GGA-PBE run on monoclinic W₃Ta (space group P2/m, #10) finished: mean distance d_avg of the 8 nearest atoms from the Ta site = 2.786 angstrom
GGA-PBEsol run on monoclinic WTa₅ (space group P2/m, #10) finished: mean distance d_avg of the 8 nearest atoms from the Ta site = 2.825 angstrom